Calculations on As2 Fr2 Ga2 O1 (#12) with r2SCAN+D3(BJ) yield a heat of formation of -0.95 eV/atom.
With PET-MAD-S 1.6 (machine-learned potential), we obtain for Mg3Hf3NiPd5 intermetallic (#35) (at p = 4 GPa) a lowest optical-branch frequency at the BZ center (negative for an imaginary mode) of 41.74 1/cm.